First-principles data

At the DFT (PBE) level, Cu3HgC (space group Pm-3m) (-2.4% biaxial strain in the (001) plane) shows a theoretical bandgap of 0.00 eV.